Simulation summary

| formula | symmetry | method | spin-phonon shift at Γ [cm⁻¹] | lowest optical vibration at Γ in either order [cm⁻¹] |
|---|---|---|---|---|
| Fe2O3 | P21/c | r2SCAN+U | 46 | 91 |
| Mn2O3 | R-3 | DFT (r2SCAN) | 58 | 161 |